Simulation summary

- SiH2CH3 adsorbed on the Br-precovered Si-terminated C54-TiSi2(111) surface (8.8 Br/nm²), 1.36 nm² cell: rev-vdW-DF2 (remark: the surface itself rearranges; the layer rearranges into a higher form than its reference, and a lower one may exist; an adsorbed state may be short-lived; the layer has a lower arrangement that the search missed; the search may have missed a lower arrangement of the layer; may include a further rebuilding of the surface; the layer is metastable) shortest bond from adsorbate Si to surface Si 2.39 Å, C-H bond length within the adsorbate 1.10 Å, C-Si bond length within the adsorbate 1.88 Å, Si-H bond length within the adsorbate 1.49 Å
- ordered Ga0.75Al0.25P (#215), Ag at the Al position (Ag(Al)), an ordered alloy: HSE06 hybrid DFT zero phonon line (electron capture at charge -1) 1.37 eV, relaxation energy (electron capture at charge -1) 0.19 eV, mean phonon energy (electron capture at charge -1) 29 meV, lower bound on the Huang Rhys factor (electron capture at charge -1) 6.4, classical barrier to nonradiative capture (electron capture at charge -1) 1.87 eV, emission peak if radiative (electron capture at charge -1) 1.18 eV
- SiH3Cl adsorbed on a Ni/Si-terminated NiSi(111) slab already carrying 1.9 dmap per nm², 1.54 nm² cell, dmap: 1-dimethylamino-2-propoxide: r2SCAN+rVV10//rev-vdW-DF2 (remark: the same calculation in rev-vdW-DF2 missed its lab check on clean surfaces; the layer has a lower arrangement that the search missed; the clean surface's cell may differ in width; it binds differently on the clean surface) change in adsorption energy from the clean surface (positive if weaker) -0.48 eV
- hydroxylated monoclinic ZrO2(-111), with 4.5 bridging OH per nm², Hf atom (bonded to 4 N, and to 2 O of the surface) of intact adsorbed Hf(NMe2)4, coverage 0.75 per nm²: r2SCAN+rVV10 (remark: a bond of the surface opens) shortest bond length Hf-N 2.06 Å, longest bond length Hf-N 2.32 Å, shortest bond length Hf-O (to the surface) 2.16 Å, longest bond length Hf-O (to the surface) 2.23 Å, height above the adsorbate-free surface's top heavy atom 1.4 Å
- amorphous phase of In-Ga-Zn-O with 3:1:1 cation stoichiometry, Ga atom (with a share of the trapped electrons; neighbours O at 1.87, 1.91 and 1.95 Å; nearest metal In at 2.63 Å; 1.64 Å from the defect) at an O vacancy with one H 4.0 Å away (charge -1; as H on metal; the missing O was bonded to 2 In and 2 Zn; the metals nearest to the vacant site are Ga at 1.6 Å, In at 1.6 Å, Zn at 2.1 Å, Ga at 3.2 Å and Zn at 3.4 Å): LAK ΔSCF on r2SCAN geometries (remark: not checked against measurements; a learned potential made the glass; it may ionize in a larger cell; metals trap two of the electrons, and in HSE06 such forms are almost never as stable as charge +1; without the cell's charged background, about 0.2 eV higher per unit of positive charge) core-level Ga 2p binding-energy shift (relative to its element's mean in the defect-free film) -0.44 eV
- O on C's site with added H near the interface of SiO2 on the polar faces of 4H-SiC, 4.2 Å into the 4H-SiC from interface 1, the Si face, (0001), of 4H-SiC against SiO2: HISS (remark: one site in one model; shallow levels aren't counted) stable charge with the Fermi level at the VBM of 4H-SiC 3 e, stable charge with the Fermi level at the CBM of 4H-SiC -1 e
- zinc-blende GaP, Er at the Ga position (Er(Ga)), with the pure elements as reservoirs: HSE06 hybrid DFT (remark: the guest's 4f shell is frozen; not checked against measurements) formation energy with Fermi level in mid gap -0.09 eV, most stable charge with Fermi level in mid gap 0.00 e, formation energy with Fermi level at valence band top (charge 0) -0.09 eV
- ordered Ga0.875Al0.125As (#216), Ti at the Ga position (Ti(Ga)), an ordered alloy, on the 24g site with 4 As neighbours at a mean 2.46 Å: DD-RSH-CAM distance from the Ti atom to its nearest neighbour, As (charge +1) 2.46 Å, displacement of the Ti atom from the lattice site (charge +1) 0.07 Å, distance from the Ti atom to its nearest neighbour, As (charge 0) 2.51 Å, displacement of the Ti atom from the lattice site (charge 0) 0.06 Å, distance from the Ti atom to its nearest neighbour, As (charge -1) 2.54 Å, displacement of the Ti atom from the lattice site (charge -1) 0.01 Å
- low-density amorphous structure of InGaZnO4 at 5.24 grams per cubic centimetre, O atom (neighbours Ga at 1.83 Å (which has 4 O), In at 1.99 Å (4 O), Zn at 2.04 Å (4 O); 2.85 Å from the defect) at an O vacancy (charge 0; the missing O was bonded to 2 In and 1 Zn; nearest metals In at 1.8 Å, Zn at 2.1 Å, In at 2.5 Å, Ga at 3.1 Å and Ga at 3.6 Å), 1 eV broadening, energy scale calibrated to ZnO's measured peak: LAK with a full core hole on r2SCAN geometries (remark: such values missed their lab check; a learned potential made the glass) onset of the O K-edge absorption (where the cross-section reaches 0.25 Mb) 530.59 eV, centroid of the O K-edge absorption (over 528 to 548 eV) 538.40 eV, peak energy of the O K-edge absorption (1st of 4 peaks) 531.1 eV, peak energy of the O K-edge absorption (2nd of 4 peaks) 534.9 eV, peak energy of the O K-edge absorption (3rd of 4 peaks) 538.9 eV, peak energy of the O K-edge absorption (4th of 4 peaks) 541.1 eV
- Ru-Al compound RuAl (#221), rearranged defect that replaces one Al with O: r2SCAN meta-GGA (remark: it's magnetic in only some functionals) distance from the O defect atom to the nearest Al site of the perfect lattice 1.49 Å
- non-polar orthorhombic (Pbcn) HfO2 with Y on 6.25% of the cation sites and Nb on 6.25% of the cation sites, clamped to the polar phase's (001) plane at -2% biaxial strain, in its own lowest orientation, one quasi-random Hf28Y2Nb2O64 cell: HSE06 on r2SCAN+rVV10 geometries (remark: not checked against measurements) highest filled level relative to the polar Pca21 film's (aligned at the anions) -0.40 eV, lowest empty level relative to the polar Pca21 film's (aligned at the anions) 0.11 eV
- otherwise H-passivated Ge(110) surface, reaction GeH3SiH3(g) → GeH3* + SiH3* (dissociative adsorption) at two bonded surface atoms (bare Ge and bare Ge), 1.36 nm² cell: r2SCAN+rVV10 (remark: not checked against measurements) adsorption energy before reaction (negative if bound) -0.44 eV, reaction energy (from the separated reactants to the product, at the best site found) -1.99 eV
- reaction H2O* + Cl* → HCl* + OH* on Al-terminated NiAl(100): optB88-vdW//rev-vdW-DF2 (remark: the same calculation in rev-vdW-DF2 missed its lab check; freeing the products takes more than this barrier; a lower minimum lies just before the saddle; no saddle, and the path may rise further; a reactant or product has no intact minimum) energy of the proposed path's top above the separately adsorbed reactants 0.75 eV
- single Bi atom adsorbed on Au(111): transition-state theory on PBEsol with r2SCAN+rVV10's prefactor (remark: the same calculation in r2SCAN+rVV10 missed its lab check on barriers; only a scale, as the barrier is under 3 kT) rate per path of hopping in the easiest direction (400 °C) 1.1e+11 s⁻¹
- nickel on Al sites in the RuAl(110) / Si-terminated 3C-SiC(111) coincidence interface, most stable site, one solute atom per 1.64 nm², matched at 13:20 surface cells, rotated by 16.1°, SiC strained by 0.8% and -1.3%: r2SCAN meta-GGA (remark: an idealized interface, with no sites tried inside the SiC) shortest Ni-Si distance from the solute 2.27 Å, shortest Ni-Ru distance from the solute 2.48 Å, shortest Ni-Al distance from the solute 2.89 Å, Bader charge of the Ni solute -0.29 e, Hirshfeld magnetic moment of the Ni solute 0.01 μB, Voronoi volume of the Ni solute 13.1 Å³
- interstitial Y in amorphous TiN, relaxed from the largest voids, mean over sites: RPBE on r2SCAN geometries (remark: not checked against measurements; a learned potential made the glass; an estimate, as the glass settled further at some sites) solution energy (against bulk Y) -0.13 eV